orthorhombic YSnGe (Cmcm), spin-orbit: if heavy; Ziman's formula (on r2SCAN's electron-phonon coupling, with PBEsol's spin-orbit correction); phonon-limited TCR at room temperature (r2SCAN, including any SOC correction): 0.352 % per K
wurtzite-derived BeSiN2; r2SCAN meta-GGA; EPC constant λ at a p-type doping level of 0.1 holes/atom (r2SCAN): 0.60; logarithmic average phonon frequency ω_log at 0.1 holes per atom in r2SCAN: 51.2 meV; anisotropic T_c at a doping of 0.1 holes per atom (r2SCAN): 13.2 K; r2SCAN-calculated critical temperature for superconductivity at a hole doping level of 0.1 per atom: 12.7 K
Lu3HfPt4Sn4 (P-62m); r2SCAN meta-GGA; volume: 21 Å3/atom
rhombohedral NOF3 (R3m); the Bethe-Salpeter equation for an X-ray absorption spectrum (on r2SCAN's bands); BSE-calculated cross-section σ at the first peak of the oxygen K-edge NEXAFS spectrum: 5.27 Mb
monoclinic La4Ga6O15 (Cm); r2SCAN, of the electrons alone, at long wavelengths; optical anisotropy Δn: 0.030; refraction index: 1.967
LiAl3SnSb2 (Imm2); r2SCAN meta-GGA; calculated density: 4.06 g/cm³; energy relative to competing phases: 46 meV per atom; E_coh: 3.18 eV atom⁻¹
monoclinic BaLaInSe4 (P21); r2SCAN+rVV10, an upper bound; ferroelectric double-well depth: 16.4 meV per atom; polarisation switching energy barrier E_b: 16.4 meV per atom
cubic NiCu7 (Fm-3m); r2SCAN meta-GGA; formation enthalpy: 0.0 eV atom⁻¹
orthorhombic MgHfTiZnAl4 (Pmm2); r2SCAN meta-GGA; modulus of rigidity: 78.6 GPa; E-modulus: 188 GPa
orthorhombic CdBe3Se4(110) slab (Pmn21); r2SCAN meta-GGA; surface energy per unit area: 0.4 J/m^2
tetragonal Ni4BeSi (P4/mmm); r2SCAN meta-GGA; calculated density: 7.65 g/cm³; energy relative to competing phases: 18 meV per atom; E_coh: 4.94 eV atom⁻¹; density of states at the Fermi level: 0.42 per eV per atom
hexagonal Ta2ZnC (P63/mmc); DFT (PBEsol); calculated density: 13.01 g/cm³; energy relative to competing phases: 68 meV per atom; density of states at the Fermi level: 0.27 per eV per atom
tetragonal Sc2O2Te (I4/mmm); r2SCAN meta-GGA; magnetic moment: 0.0 μB/atom
tetragonal As4S4 (I-42m); r2SCAN+rVV10; calculated density: 3.39 g/cm³; energy relative to competing phases: 29 meV per atom; E_coh: 3.20 eV atom⁻¹ [expt.: As4S4 (realgar, P21/c): density = 3.56 g/cm³ (specific gravity)]
monoclinic ordered MoTe1.25Se0.75 (Cm); HSE06 hybrid DFT; calculated VBM–CBM gap: 1.3 eV
312 MAX phase Ti3SnC2; r2SCAN meta-GGA; volume: 13 Å3/atom